First-principles data

DFT (PBEsol) predicts that As3Ga4Sb in #215 (remark: without LO-TO splitting) has a maximum zone-center phonon frequency (no LO-TO splitting) of 249 cm⁻¹.
DFT (LDA) gives Sc2AgGa in Fm-3m (remark: without LO-TO splitting) a maximum zone-center phonon frequency (no LO-TO splitting) of 221 cm⁻¹.
DFT (PBEsol) predicts that RhTaZn2 in #99 (remark: without LO-TO splitting) has a maximum zone-center phonon frequency (no LO-TO splitting) of 201 cm⁻¹.
hybrid DFT (HSE06) predicts that CoInSi in #11 (+2% biaxial strain parallel to (010)) (remark: without LO-TO splitting) has a maximum zone-center phonon frequency (no LO-TO splitting) of 409 cm⁻¹.
MACE-MPA-0 (machine-learned potential) gives Cs4CuO2RbS in #123 (remark: without LO-TO splitting) a maximum zone-center phonon frequency (no LO-TO splitting) of 607 cm⁻¹.
DFT (LDA) gives CaPRh in #187 (remark: without LO-TO splitting) a maximum zone-center phonon frequency (no LO-TO splitting) of 393 cm⁻¹.
MACE-MPA-0 (machine-learned potential) predicts that La4O4Pb3Zr in #107 (remark: without LO-TO splitting) has a maximum zone-center phonon frequency (no LO-TO splitting) of 461 cm⁻¹.
DFT (r2SCAN) gives CSi7 in #121 (external pressure of 5 GPa) (remark: without LO-TO splitting) a maximum zone-center phonon frequency (no LO-TO splitting) of 732 cm⁻¹.